Within the study of a defect (r2SCAN, against HSE06's band edges), O vacancy in MgCdO2 (R-3m) is found to have a defect formation energy E_f (EF at midgap, most favorable chemical potentials) of 0.29 eV. V(O) in double perovskite Ba2MgWO6 (Fm-3m, cubic) was studied in the study of a defect (r2SCAN, against HSE06's band edges), where its defect formation energy E_f (EF at midgap, most favorable chemical potentials) equals -0.82 eV.